Calculations on Li2C2O2N8·4H2O in P-1 with r²SCAN+rVV10 yield a mean on site force constant (Li) of 50 N/m, a mean on site force constant (C) of 835 N/m, a mean on site force constant (O) of 476 N/m, a mean on site force constant (N) of 643 N/m and a mean on site force constant (H) of 267 N/m.